Simulation summary

Compound  Space group  Case  Method  Result
delafossite YCuO2  R-3m  +2% biaxial strain in the (11-20) plane  r²SCAN  strain energy 9.895 meV atom⁻¹; average in-plane stress (tensile positive) 5.095 GPa
MAX-phase Mo2GaC  -  +2% uniaxial deformation along [1-100]  PET-OMat-S (machine-learned potential)  strain energy 3.111 meV atom⁻¹; uniaxial normal stress (compression negative) 3.751 GPa
ilmenite-type ZnTiO3  -  under biaxial strain of -1.2% in the (0001) plane  rigid-ion Morse (force field)  strain energy 3.965 meV atom⁻¹; average in-plane stress (tensile positive) -5.202 GPa
rhombohedral CdPbF6  No. 148  (0001) biaxial strain, ε∥ = +3%, ε⊥ = 0  r²SCAN  strain energy 2.235 meV atom⁻¹; average in-plane stress (tensile positive) 0.657 GPa
triclinic HgGaAlS3Se  No. 1  under biaxial strain of -2% in the (010) plane  GGA-PBEsol  strain energy 4.529 meV atom⁻¹; average in-plane stress (tensile positive) -1.602 GPa
antifluorite Mg2C  -  under biaxial strain of +3% in the (001) plane  r²SCAN+D4  strain energy 20.86 meV atom⁻¹; average in-plane stress (tensile positive) 7.916 GPa
orthorhombic TiSi3C4  No. 38  under biaxial strain of -2% in the (001) plane  GGA-PBEsol  strain energy 9.552 meV atom⁻¹; average in-plane stress (tensile positive) -7.068 GPa
ZrS3  P21/m  -3.6% biaxial strain in the (001) plane, other dimensions held  r²SCAN+D3(BJ)  strain energy 29.93 meV atom⁻¹; average in-plane stress (tensile positive) -6.823 GPa